Calculated properties

| formula | space group | system | functional | remark | result |
|---|---|---|---|---|---|
| Ta at the Σ3 (111)[1-10] symmetric tilt grain boundary (coherent twin) in fcc Ir | - | substituting for Ir, 3.12 solute atoms per nm² | PBEsol + SOC + Landauer transport | the same calculation in r2SCAN missed its lab check on pure metals' clean boundaries; may not be converged | specific resistance added to the clean boundary's 0.205 fΩ m²; specific resistance 0.342 fΩ m²; mean electron reflection probability 38.3 %; Landauer conductance per area 1.118 ×10¹⁵ S/m² |
| gas-phase ion-pair formation e⁻ + MgCp(SiH3) → MgCp⁺ + SiH3⁻ + e⁻ | - | - | CCSD(T)//ωB97X-D3(BJ) | not checked against measurements | thermochemical threshold energy at 0 K 7.84 eV |
| reaction Ru(Me-amd)2(CO)2* → Ru(CH3NC(CH3)NCH2)(Me-amd)(CO)2* + H* on Ru(0001) precovered with 3.8 NH per nm² | - | 1.59 nm² cell, Me-amd: N,N'-dimethylacetamidinate | harmonic transition-state theory on RPBE//rev-vdW-DF2 | may be too fast, as any rise to the separated fragments isn't counted | log10 of the reaction probability per collision from the gas (300 °C, if the layer doesn't block it) -21.0 |
| amorphous oxide of In and Ga in the atomic ratio 1:2 | - | O atom (of a hydroxyl; neighbours Ga at 1.94 Å (which has 4 O), In at 2.13 Å (6 O); H at 0.984 Å; 0.98 Å from the defect) at interstitial H (charge -1; as a hydroxyl; nearest metals Ga at 2.5 Å, In at 2.6 Å, Ga at 2.8 Å, In at 2.9 Å and Ga at 2.9 Å) | r²SCAN | such values missed their lab check; a learned potential made the glass; metals trap two of the electrons, and in HSE06 such forms are almost never as stable as charge +1; includes a lasting rearrangement of the glass | quadrupole coupling C_Q of ¹⁷O 6.89 MHz; field-gradient asymmetry η 0.55 |
| gaseous Hf(OiPr)4 | - | name: tetraisopropoxohafnium | binary-encounter-Bethe (BEB) theory on G0W0 levels//ωB97X-D3(BJ) | not checked against measurements | total electron-impact ionization cross section at 10 eV 0.0954 Å²; total electron-impact ionization cross section at 12 eV 1.39 Å²; total electron-impact ionization cross section at 15 eV 5.66 Å²; total electron-impact ionization cross section at 20 eV 16.1 Å²; total electron-impact ionization cross section at 30 eV 31.2 Å²; total electron-impact ionization cross section at 50 eV 44.0 Å² |
| iridium monosilicide (IrSi) | Pnma | freestanding 0.83-nm-thick (101)-oriented thin film, atomic layers: 12, termination: Ir on Si (both surfaces), as-cut outer layer spacing: 0.21 Å | PBEsol on rescaled r2SCAN geometries | this method missed its lab check on elements' work functions | work function 4.72 eV |
| θ-aluminium oxide | C2/m | N-for-O substitution complexed with a vacant O site (N_O–Va_O), charge 0, spin 1/2, on the O site with 3 Al at a mean 1.83 Å and the O site with 4 Al at a mean 1.93 Å, about Cs symmetry, nucleus: O with 4 Al at 1.78 to 1.99 Å, 1.78 Å from the atom with the most spin | HSE | this charge is never the stable one | principal ¹⁷O hyperfine value (smallest in size) -16.8 MHz; principal ¹⁷O hyperfine value (middle in size) -17.0 MHz; principal ¹⁷O hyperfine value (largest in size) -27.9 MHz; core-polarization part of the isotropic ¹⁷O hyperfine coupling 2.41 MHz |
| SiH3Cl adsorbate on CoSi2(111) (Si termination) precovered with diisopropylacetamidinate at 1.3 nm⁻² | - | 1.49 nm² cell, iPr-amd: N,N'-diisopropylacetamidinate | RPBE//rev-vdW-DF2 | the same calculation in rev-vdW-DF2 missed its lab check on clean surfaces | adsorption energy (negative if bound) 0.43 eV |
| Aurivillius-phase SBT | Cmc21 | interstitial F atom (F_i), chemical potentials referenced to the elemental phases | r2SCAN with HSE06 band edges | a lower state may be missing; not checked against measurements | formation energy with Fermi level in mid gap -1.36 eV; most stable charge with Fermi level in mid gap -1 e |
| reaction iPr-amd* → CH3CH(CH3)NC(CH3)NC(CH3)CH3* + H* on Al-terminated Ni2Al3(10-11) | - | iPr-amd: N,N'-diisopropylacetamidinate | RPBE//rev-vdW-DF2 | - | activation barrier from the adsorbed reactant 1.61 eV |
| amorphous oxide of In and Ga in the atomic ratio 1:5 | - | In atom (with a share of the trapped electrons; neighbours O at 2.11, 2.12 and 2.13 Å; nearest metal Ga at 2.62 Å; 5.15 Å from the defect) at an O vacancy holding one H (charge -1; as H on metal; the missing O was bonded to 3 Ga; nearest metals Ga at 1.8 Å, Ga at 1.8 Å, Ga at 2.6 Å, Ga at 3.4 Å and Ga at 3.5 Å) | r²SCAN | not checked against measurements; a learned potential made the glass; metals trap two of the electrons, and in HSE06 such forms are almost never as stable as charge +1; includes a lasting rearrangement of the glass; without the cell's charged background, about 0.2 eV higher per unit of positive charge; with the core hole its sign may differ | initial-state In 1s binding-energy shift (relative to its element's mean in the defect-free film) 0.23 eV; initial-state In 1s binding-energy shift (relative to the same atom without the defect) -0.28 eV |
| amorphous oxide with a metal composition of In:Ga:Zn = 10:1:1 | - | O atom (bonded to 4 In; 2.98 Å from the defect) at an O vacancy with one H 2.3 Å away (charge -1; as H on metal; the missing O was bonded to 3 In; the metals nearest to the vacant site are In at 1.5 Å, In at 1.9 Å, In at 2.3 Å, In at 3.1 Å and In at 3.5 Å) | r²SCAN | such values missed their lab check; a learned potential made the glass; it may ionize in a larger cell; metals trap two of the electrons, and in HSE06 such forms are almost never as stable as charge +1 | quadrupole coupling C_Q of ¹⁷O -0.95 MHz; field-gradient asymmetry η 0.38 |
| AlH(CH3)2* dissociation to AlH(CH3)* + CH3* on Co-precovered CoAl(110) (Al/Co termination, 17.6 Co adatoms nm⁻²) | - | lateral cell area: 0.91 nm² | optB88-vdW//rev-vdW-DF2 | the same calculation in rev-vdW-DF2 missed its lab check on clean surfaces' barriers; a lower path, on which other bonds change too, may exist; no saddle, as the path falls straight to the products; a reactant or product has no intact minimum; further bonds break past the saddle | energy of the proposed path's top relative to the gas-phase reactant -1.43 eV |
| zinc blende SiGe | - | P-for-Ge substitution complexed with an interstitial O atom (P_Ge–O_i), an ordered alloy, charge 0, spin 1/2, about Cs symmetry, nucleus: Si with 4 Ge at 2.40 to 2.41 Å, 5.94 Å from the atom with the most spin, mean of 2 alike | DD-PBE0 on HSE06 geometries | this charge is never the stable one; probably depends on the cell's size; sensitive to the k-mesh; the isotropic part lacks core polarization | isotropic ²⁹Si hyperfine coupling a -19.5 MHz; axial ²⁹Si hyperfine coupling b (A∥ = a + 2b) -0.85 MHz |
| pristine W(110) | - | reacted NbCl5 (split into Cl2Nb (on W) and 3 × Cl (on W)), adsorbate coverage of 0.88 per nm² | r2SCAN on r2SCAN+rVV10 geometries | other products may be lower | work function with the adsorbate 4.28 eV |
| monoclinic zirconium oxide | P21/c | Os-for-Zr substitution (Os_Zr), charge -3, spin 1/2, about C1 symmetry, nucleus: Os with 4 O at 1.97 to 2.09 Å and 1 Zr at 2.64 Å, part of the defect and with the most spin | HSE | this charge is never the stable one | net spin on the atom (in its Voronoi cell) 0.910 electrons; net s spin on the atom (in its PAW sphere) 0.057 electrons; net p spin on the atom (in its PAW sphere) 0.005 electrons; net d spin on the atom (in its PAW sphere) 0.875 electrons; net f spin on the atom (in its PAW sphere) -0.004 electrons |
| hydroxylated (0001) surface of hexagonal La2O3 with 10.0 OH groups per nm² | - | F atom (in ClF, which has no bond to the surface; bonded to Cl) of reacted ClF3 (split into ClF2 (on La) and F (on La)), adsorbate coverage of 0.83 per nm² | r2SCAN ΔSCF on r2SCAN+rVV10 geometries | not checked against measurements; one of several forms of this termination; the surface is metastable, as it has a lower form; other products may be lower | initial-state part of the F 1s shift (relative to F bonded to Cl in gaseous ClF3, a mean over 3 such atoms) -2.86 eV |
| ferroelectric orthorhombic hafnium dioxide | - | F-for-O substitution complexed with a Ti-for-Hf substitution (F_O–Ti_Hf), charge 0, spin 1/2, on the O site with 3 Hf at a mean 2.10 Å, about C1 symmetry, nucleus: O with 2 Hf at 2.01 to 2.09 Å and 1 Ti at 2.12 Å, 2.12 Å from the atom with the most spin | r2SCAN on HSE06 geometries | the electron may be partly the host's own | quadrupole coupling eQVzz/h of ¹⁷O 1.70 MHz; net spin on the atom (in its Voronoi cell) 0.016 electrons |
| reaction Co(tmeda)Cl2* → Co(CH3N(CH2)CH2CH2N(CH3)CH3)Cl2* + H* on Co/Si-terminated CoSi(100) precovered with 5.1 CH3 per nm² | - | 1.56 nm² cell, tmeda: tetramethylethylenediamine | r2SCAN+rVV10//rev-vdW-DF2 | the same calculation in rev-vdW-DF2 missed its lab check on clean surfaces' barriers; the energy of spin polarization is rev-vdW-DF2's; the barrier may be too low, as DFT didn't follow the whole path; the clean surface was searched harder than the layer; the slab's lower magnetic state isn't used; may be off by tenths of an eV, from the treatment of spin; it binds differently on the clean surface | energy of the transition state less that on the clean surface, both relative to the gas 2.66 eV |
| diamond cubic silicon | Fd-3m | substitutional Te dopant complexed with an interstitial F atom (Te_Si–F_i), charge 0, spin 1/2, about C3v symmetry, nucleus: Si with 4 Si at 2.35 to 2.36 Å, 3.68 Å from the atom with the most spin, mean of 6 alike | DD-PBE0 on HSE06 geometries | the cell is far too small for this state; sensitive to the k-mesh | net spin on the atom (in its Voronoi cell) 0.011 electrons |
| V_O–H complex near the interface of SiO2 with Si(001), model 3 | - | Si side of interface 1, d = 0.3 Å | r²SCAN | one site in one model; shallow levels aren't counted | stable charge with the Fermi level at the VBM of Si 1 e; stable charge with the Fermi level at the CBM of Si -1 e |
| CH3* on Rh(111) bearing 2.5 pre-adsorbed N,N′-dimethylacetamidinate (Me-amd) ligands per nm² | - | 1.57 nm² cell, Me-amd: N,N'-dimethylacetamidinate | optB88-vdW//rev-vdW-DF2 | the same calculation in rev-vdW-DF2 missed its lab check on clean surfaces | adsorption energy (negative if bound) -1.96 eV |
| V_O near the interfaces of SiO2 on polar-terminated Al0.25Ga0.75N | - | interface 1, a-SiO2 on the metal face of Al0.25Ga0.75N(0001), 1.0 Å into the SiO2, Al/Si coordination 1/1 | HSE | one site in one model; a metastable level; includes a wider rearrangement of the stack; this method missed its lab check | transition level above valence band of Al0.25Ga0.75N (+2/+1) 2.64 eV; transition level below conduction band of Al0.25Ga0.75N (+2/+1) 1.08 eV; transition level above valence band of amorphous SiO2 (+2/+1) 3.64 eV; transition level below conduction band of amorphous SiO2 (+2/+1) 3.83 eV |
| wurtzite AlN | P63mc | Sc on Al's site next to interstitial N, charge 0, spin 1/2, about Cs symmetry, nucleus: Sc with 6 N at 2.03 to 2.78 Å, part of the defect, 2.08 Å from the atom with the most spin | HSE | - | net spin on the atom (in its Voronoi cell) -0.011 electrons; net s spin on the atom (in its PAW sphere) -0.001 electrons; net p spin on the atom (in its PAW sphere) -0.002 electrons; net d spin on the atom (in its PAW sphere) -0.012 electrons |